When a Ga atom (bonded to 5 O at 1.89 to 2.08 Å) in amorphous indium gallium zinc oxide with an atomic ratio of In:Ga:Zn = 1:3:2 (defect-free quenched configuration #8) is calculated with r2SCAN with semicore states (remark: such values missed their lab check; a learned potential made the glass), the quadrupole coupling C_Q of ⁷¹Ga is 11.8 MHz.
We ran r2SCAN with semicore states on a Ga atom (bonded to 5 O at 1.85 to 2.17 Å) in amorphous indium gallium zinc oxide with an atomic ratio of In:Ga:Zn = 1:4:1 (defect-free quenched configuration #6) (remark: such values missed their lab check; a learned potential made the glass) and found that its quadrupole coupling C_Q of ⁷¹Ga is -32.7 MHz.
When a Ga atom (bonded to 4 O; 3.21 Å from the defect) at an O vacancy (charge +2; the missing O was bonded to 1 Ga and 2 Zn; nearest metals Zn at 2.0 Å, Ga at 2.0 Å, Zn at 2.2 Å, Ga at 3.2 Å and Zn at 3.2 Å) in amorphous GaZnO_x (Ga/Zn = 1/2) is calculated with LAK on r2SCAN geometries (remark: such values missed their lab check; a learned potential made the glass; includes a lasting rearrangement of the glass), the quadrupole coupling C_Q of ⁷¹Ga is 16.3 MHz.
When a Ga atom (bonded to 4 O; 3.82 Å from the defect) at an O vacancy (charge 0; the missing O was bonded to 2 In and 2 Ga; nearest metals In at 1.9 Å, Ga at 1.9 Å, Ga at 2.4 Å, In at 2.4 Å and In at 3.6 Å) in amorphous indium gallium zinc oxide with an atomic ratio of In:Ga:Zn = 2:3:1 is calculated with HSE06 on r2SCAN geometries (remark: such values missed their lab check; a learned potential made the glass), the quadrupole coupling C_Q of ⁷¹Ga is -12.7 MHz.
We ran HSE06 on r2SCAN geometries on a Ga atom (bonded to 4 O; 3.82 Å from the defect) at interstitial H (charge -1; as H on metal; nearest metals Ga at 1.6 Å, Ga at 2.7 Å, Ga at 3.2 Å, Ga at 3.2 Å and Zn at 3.4 Å) in amorphous GaZnO_x (Ga/Zn = 5/1) (remark: such values missed their lab check; a learned potential made the glass; usually not the lowest form at this charge; includes a lasting rearrangement of the glass) and found that its quadrupole coupling C_Q of ⁷¹Ga is 26.0 MHz.
We ran HSE06 on r2SCAN geometries on a Ga atom (with a share of the trapped electrons; neighbours O at 1.85, 1.86 and 1.90 Å; nearest metal In at 2.60 Å; 3.16 Å from the defect) at interstitial H (charge -1; as a hydroxyl; nearest metals Ga at 2.6 Å, In at 2.7 Å, Ga at 2.8 Å, Ga at 2.9 Å and Ga at 3.2 Å) in amorphous InGaO_x (In/Ga = 1/5) (remark: such values missed their lab check; a learned potential made the glass; metals trap two of the electrons, and in HSE06 such forms are almost never as stable as charge +1; includes a lasting rearrangement of the glass) and found that its quadrupole coupling C_Q of ⁷¹Ga is -17.1 MHz and its field-gradient asymmetry η is 0.86.
When a Ga atom (bonded to 4 O; to 6 O without the defect; 2.24 Å from the defect) at an O vacancy (charge +2; the missing O was bonded to 2 In and 1 Ga; nearest metals In at 2.1 Å, Ga at 2.2 Å, In at 2.5 Å, In at 2.9 Å and In at 3.1 Å) in amorphous InGaO_x (In/Ga = 1/2) is calculated with LAK on r2SCAN geometries (remark: such values missed their lab check; a learned potential made the glass; includes a lasting rearrangement of the glass), the quadrupole coupling C_Q of ⁷¹Ga is 17.5 MHz.
We ran LAK on r2SCAN geometries on a Ga atom (bonded to 4 O at 1.83 to 1.88 Å) (the lower in coupling of 2 such) in a-Ga<sub>2</sub>O<sub>3</sub> (defect-free quenched configuration #5) (remark: such values missed their lab check; a learned potential made the glass) and found that its quadrupole coupling C_Q of ⁷¹Ga is 10.3 MHz.